Calculated properties

crystal & symmetry & theory & result \\
\hline
BiBa$_{5}$I$_{5}$ & No. 12 & r²SCAN+rVV10 & total DOS at the Fermi energy calculated with SOC 0.43 per eV per atom \\
Sn$_{5}$IrSr & No. 123 & DFT (r2SCAN) & Ir 5d electron count per atom (filled states) 8.2; occupied Ir 5d band center relative to the Fermi level -3.07 eV; Sn 5s electron count per atom (filled states) 1.6; occupied Sn 5s band center relative to the Fermi level -7.24 eV; Sn 5p electron count per atom (filled states) 2.6; occupied Sn 5p band center relative to the Fermi level -3.29 eV \\
NaFr$_{2}$SbCl$_{6}$ & No. 225 & r²SCAN+rVV10 & electron effective mass m$_{n}$* (density of states) 1.6 mₑ; effective density of states for electrons at room temperature 5.2e+19 per cm³; energy separation between the two lowest conduction bands 0.70 eV; hole effective mass 2.5 mₑ; density of states effective mass of holes 8.3 mₑ; valence band effective density of states N$_{v}$ at room temperature 6e+20 per cm³ \\
CoCuLaBaO$_{5}$ & No. 99 & r²SCAN+U shifted to the HSE06 gap & index of refraction at 589 nm for light polarized perpendicular to the c-axis 2.69; refractive index for 589 nm light polarised parallel to the c-axis 2.42 \\
PtLiKCl$_{6}$ & No. 149 & r²SCAN+rVV10 & effective mass of electrons 6.10 mₑ \\
In$_{5}$PtCo$_{4}$ & No. 123 & DFT (r2SCAN) & plasma energy ħω_p 3.05 eV; root-mean-square Fermi velocity 3.59 ×10⁵ m/s; ρλ 21.2 ×10⁻¹⁶ Ω m²; min. plasma freq. 2.44 eV; largest intraband plasma frequency 3.31 eV; best-axis ρλ 17.9 ×10⁻¹⁶ Ω m² \\
Sc2Ru2Ga & Immm & DFT (r2SCAN) & distance between nearest ruthenium atoms 2.46 angstrom; NN Ru–Ga separation 2.56 angstrom; NN Sc–Ru separation 2.72 angstrom \\
Ag2TaNbO6 & P21212 & r²SCAN shifted to the HSE06 gap & direct absorption onset at α = 1 μm⁻¹ 3.27 eV; computed absorption onset relative to the band gap 0.08 eV; direct absorption onset at α = 10 μm⁻¹ 3.77 eV; α at 589 nm (direct transitions only) 0.00 per μm; η$_{max}$ of an ideal 0.5 μm thick solar cell (direct transitions only) 2.3 % \\
RhNaSe$_{2}$ & No. 164 & hybrid DFT (HSE06) & computed minimum direct band gap 1.80 eV; computed fundamental gap including spin–orbit effects 1.54 eV \\
PaCr$_{2}$AgO$_{8}$ & No. 119 & DFT (r2SCAN) & spin contribution to the total magnetic moment with SOC 1.99 μB per formula unit \\
MgCuYSe$_{3}$ & No. 11 & r²SCAN+SOC & valence-band spin splitting Δ$_{v}$ 0.00 meV; VB spin-splitting coefficient α 0.00 eV Å; spin-orbit-induced spin splitting in the conduction band 0.00 meV; conduction band spin splitting parameter α$_{c}$ 0.00 eV Å \\
Ga$_{4}$PtRhY$_{2}$ & No. 38 & DFT (r2SCAN) & C$_{abs}$/V of a small sphere in water (400–700 nm) 18 μm²/μm³; C$_{abs}$/V of a small sphere in water (700–1350 nm) 6.3 μm²/μm³ \\